Formula & System & Method & Remark & Result \\
\hline
ZnO (wurtzite), Sc content 4.17% of cation sites, compensating cation vacancies 2.08% of cation sites & stress-free, one quasi-random Zn45Sc2O48 cell, lowest unconstrained path found for polarization reversal in 48 formula units & r2SCAN+rVV10 & not checked against measurements & energy barrier for polarization reversal 53.7 meV per formula unit \\
polar orthorhombic (Pca21) ZrO2 with Si on 6.25% of the cation sites & (001) film at -3% biaxial strain, one quasi-random Zr30Si2O64 cell, uniform polarization reversal with oxygen crossing the cation planes, through Pbcm & r2SCAN+rVV10 & not checked against measurements & energy barrier for polarization reversal 120.3 meV per formula unit; E_reversed − E_initial (dopants fixed in place) 0.3 meV per formula unit; spontaneous polarisation along c, taken as half the switched charge 70.5 μC cm⁻² \\